Simulation summary

Within PBEsol, Ga2STe2 in Imm2 (external pressure of 6 GPa) is found to have a lowest zone-centre optic mode frequency (negative when imaginary) of 57.11 cm-1.
Zn2Pt2LaBa in P-3m1 was studied in BLYP, where its lowest zone-centre optic mode frequency (negative when imaginary) equals 51.67 cm-1.
Within PET-OMAD-S (machine-learned potential), Nb in Fddd (+1.5% biaxial strain in the (010) plane) is found to have a lowest zone-centre optic mode frequency (negative when imaginary) of 43.23 cm-1.
YZr3Al8 in R3m was studied in PBEsol, where its lowest zone-centre optic mode frequency (negative when imaginary) equals 125.5 cm-1.
Within r2SCAN, LaRhP in I41md is found to have a lowest zone-centre optic mode frequency (negative when imaginary) of 83.40 cm-1.
Within SOGGA11, PtSr3O4 in I4/mmm (lattice parameters set to Ba3PtO4 values) is found to have a lowest zone-centre optic mode frequency (negative when imaginary) of -99.25 cm-1.
Within HSE03, AlZn3Ni4 in I4/mmm (external pressure of 2.5 GPa) is found to have a lowest zone-centre optic mode frequency (negative when imaginary) of 161.2 cm-1.
ZnCd2MgSe4 in P-42m was studied in PBEsol, where its lowest zone-centre optic mode frequency (negative when imaginary) equals 41.29 cm-1.